First-principles data

Q: What does LDA give for black P (-1.5% uniaxial deformation along [100])?
A: The average DOS within approximately ±0.2 eV of the Fermi level is 0.055 states/eV per atom, the ΔE vs. the undeformed cell is 1.856 meV atom⁻¹ and the uniaxial stress (tension positive) is -2.267 GPa.

Q: What does HSE06 give for Sr3Ga4 in Immm, No. 71?
A: The average DOS within approximately ±0.2 eV of the Fermi level is 0.465 states/eV per atom, the polycrystalline shear modulus in the Voigt-Reuss-Hill approximation is 22.49 GPa, the E_Hill is 55.24 GPa, the Poisson's ratio νH in the Hill approximation is 0.228, the longitudinal acoustic velocity (polycrystalline average) is 3.820 km s⁻¹ and the polycrystalline transverse sound velocity is 2.267 km s⁻¹.

Q: What does r²SCAN+rVV10 give for VWSe2Te2 in P3m1, No. 156?
A: The average DOS within approximately ±0.2 eV of the Fermi level is 0.120 states/eV per atom, the spin polarisation in the vicinity of the Fermi level is 9.45 % and the maximum site-projected spin moment is 1.124 Bohr magnetons.

Task: estimate the PBEsol result for Ag3BiS4 in C2/m, No. 12.
Answer: average DOS within approximately ±0.2 eV of the Fermi level 0.375 states/eV per atom

Q: What does PBEsol give for Sc2SiTe in R-3m, No. 166 (+2% biaxial (10-10) strain at constant perpendicular cell length)?
A: The average DOS within approximately ±0.2 eV of the Fermi level is 0.221 states/eV per atom, the avg. Fermi velocity vF is 5.423 10⁵ m/s, the ΔE vs. the undeformed cell is 9.275 meV atom⁻¹ and the mean in-plane stress (negative in compression) is 3.186 GPa.

Q: What does HSEsol give for Zr3NbGa2C2 in P3m1, No. 156?
A: The average DOS within approximately ±0.2 eV of the Fermi level is 0.281 states/eV per atom.

Task: estimate the r2SCAN result for Sc2Ni2Ge in Immm, No. 71 (+3% (010) biaxial strain).
Answer: average DOS within approximately ±0.2 eV of the Fermi level 0.655 states/eV per atom, ΔE vs. the undeformed cell 18.80 meV atom⁻¹ and mean in-plane stress (negative in compression) 6.182 GPa

Task: estimate the LDA (VWN) result for MgLa2Y in P4mm, No. 99.
Answer: average DOS within approximately ±0.2 eV of the Fermi level 1.260 states/eV per atom and avg. Fermi velocity vF 2.844 10⁵ m/s

Task: estimate the AM05 result for B2 CoAl (strained +4.5% in shear between [001] and [110]).
Answer: average DOS within approximately ±0.2 eV of the Fermi level 0.488 states/eV per atom, avg. Fermi velocity vF 3.090 10⁵ m/s, ΔE vs. the undeformed cell 11.13 meV atom⁻¹ and shearing stress 7.043 GPa

Q: What does r2SCAN give for HfNi6Sb in P4/mmm, No. 123?
A: The average DOS within approximately ±0.2 eV of the Fermi level is 0.464 states/eV per atom.

Q: What does LDA give for ZnSc2InN in P4/mmm, No. 123?
A: The average DOS within approximately ±0.2 eV of the Fermi level is 0.361 states/eV per atom.

Task: estimate the LDA result for Zr3S4Te2 in P3m1, No. 156 (-3% biaxial (0001) strain at constant perpendicular cell length).
Answer: average DOS within approximately ±0.2 eV of the Fermi level 0.287 states/eV per atom

Q: What does vdW-DF give for VP2 in C2/m?
A: The average DOS within approximately ±0.2 eV of the Fermi level is 0.141 states/eV per atom.

Task: estimate the MS-B86bl result for RhZr2 in I4/mcm.
Answer: average DOS within approximately ±0.2 eV of the Fermi level 1.311 states/eV per atom

Q: What does MS-PBEl give for BaSr2Ca3 in P4/mmm?
A: The average DOS within approximately ±0.2 eV of the Fermi level is 1.425 states/eV per atom.

Task: estimate the PBEsol result for PdAuAgIn in I-4m2 (-3.6% biaxial strain in the (100) plane).
Answer: average DOS within approximately ±0.2 eV of the Fermi level 0.361 states/eV per atom, avg. Fermi velocity vF 9.636 10⁵ m/s, ΔE vs. the undeformed cell 17.72 meV atom⁻¹ and mean in-plane stress (negative in compression) -5.588 GPa